DFT results

orthorhombic Ga5P2Bi3 in Imm2, point defect Si(Ga) (next to 4 Bi), 10% Si / DFT (LDA) / electronic density of states near the Fermi level (within about 0.4 eV): 0.175 states/eV per atom